Computed values

| Compound | Space group | Case | Theory | Result |
|---|---|---|---|---|
| monoclinic Zr$_3$I$_2$Br$_4$ | #8 | - | vdW-DF-cx | D$_{calc}$ 5.88 g/cm^3 |
| cubic YCoH$_3$ | #221 | - | r2SCAN meta-GGA | D$_{calc}$ 5.87 g/cm^3; decomposition energy (negative if stable) 136 meV/atom; cohesive energy 3.60 eV atom⁻¹; density of states at the Fermi energy 0.33 per eV per atom |
| MgBeBr4 | Cmcm | - | HSE06 hybrid DFT | calculated band gap 4.4 eV |
| PbBeGeO4 | Cc | - | DFT (PBEsol) | calculated min. direct gap 3.71 eV |
| rhombohedral La$_4$Ti$_3$O$_{12}$ | #148 | - | r2SCAN meta-GGA | ε$_∞$ (r2SCAN) 5.50 |
| orthorhombic BeGeN$_2$ | #26 | - | r2SCAN meta-GGA | mean LO-phonon energy E$_{LO}$ 106 meV |
| tetragonal Ti$_2$NbIn | #123 | - | r2SCAN meta-GGA | ΔH$_f$ -0.2 eV atom⁻¹ |
| monoclinic CsKCdPb | #11 | carriers: electrons | full matrix elements in PBEsol, on HSE06's bands | μ$_e$ from full e–ph matrix elements 67 cm²/(V s) |
| orthorhombic ScSeI | #59 | - | HSE06 hybrid DFT | calculated min. direct gap 2.39 eV |
| Rb2AgBiF6 | Fm-3m | - | HSE06 hybrid DFT | calculated min. direct gap 4.88 eV |
| Ag3PS4 | I-42m | - | r2SCAN meta-GGA | total magnetic moment per atom 0.0 μ_B/atom |
| trigonal Y$_2$CuGa$_3$ | #156 | - | r2SCAN meta-GGA | total magnetic moment per atom 0.0 μ_B/atom |